When Al(C₂H₅)₃_ads → Al(C₂H₅)₂_ads + C₂H₅_ads on CuAl₂(001) (θ phase, Al termination, 8.2 preadsorbed Cl/nm²) (1.46 nm² surface supercell) is calculated with rev-vdW-DF2 (remark: the surface itself rearranges), the length of the breaking Al-C bond in the transition state is 3.11 Å, the imaginary frequency of the transition state (magnitude, rigid slab) is 30 1/cm, the net Bader charge of the adsorbate at the transition state is 0.18 e and the ZPVE correction to the forward barrier height is 0.05 eV. We ran rev-vdW-DF2 on the reaction Al(CH3CH(CH2)CH3)(EtCp)* → Al(CH3CH(CH2)CH3)* + (EtCp)* on Al/Ni-terminated NiAl(110) and found that its length of the breaking Al-C bond in the transition state is 3.08 Å, its imaginary frequency of the transition state (magnitude, rigid slab) is 55 1/cm, its net Bader charge of the adsorbate at the transition state is 0.02 e and its ZPVE correction to the forward barrier height is -0.03 eV. When the Al(CH₃)I₂* → AlI₂* + CH₃* step on the Al-terminated (110) facet of γ-TiAl is calculated with rev-vdW-DF2, the length of the breaking Al-C bond in the transition state is 2.58 Å, the imaginary frequency of the transition state (magnitude, rigid slab) is 81 1/cm, the net Bader charge of the adsorbate at the transition state is -1.38 e and the ZPVE correction to the forward barrier height is -0.01 eV. We ran rev-vdW-DF2 on the surface reaction Al(C₂H₅)* + H* = Al* + C₂H₆* on the Al/Sc-terminated (111) facet of Al₃Sc and found that its length of the breaking Al-C bond in the transition state is 2.21 Å, its C···H distance in the TS geometry (bond making) is 1.53 Å, its imaginary frequency of the transition state (magnitude, rigid slab) is 1321 1/cm and its ZPVE correction to the forward barrier height is -0.05 eV. We ran rev-vdW-DF2 on Al(CH₃)ClF(ads) → AlClF(ads) + CH₃(ads) on Al₃Ta(110) with Al termination and found that its length of the breaking Al-C bond in the transition state is 2.75 Å, its imaginary frequency of the transition state (magnitude, rigid slab) is 65 1/cm, its net Bader charge of the adsorbate at the transition state is -1.21 e and its ZPVE correction to the forward barrier height is -0.02 eV. We ran rev-vdW-DF2 on scission of surface-bound Al(C₂H₅)₃F into surface-bound Al(C₂H₅)₂F and C₂H₅ on the Al/Rh termination of RhAl(110) and found that its length of the breaking Al-C bond in the transition state is 3.16 Å, its imaginary frequency of the transition state (magnitude, rigid slab) is 114 1/cm, its net Bader charge of the adsorbate at the transition state is -0.41 e and its ZPVE correction to the forward barrier height is -0.02 eV. We ran rev-vdW-DF2 on the reaction AlH2(Cp)* → AlH2* + (Cp)* on Al/Co-terminated CoAl(110) (remark: the program warned about an electronic state) and found that its length of the breaking Al-C bond in the transition state is 3.08 Å, its imaginary frequency of the transition state (magnitude, rigid slab) is 104 1/cm, its net Bader charge of the adsorbate at the transition state is -0.33 e and its ZPVE correction to the forward barrier height is -0.03 eV.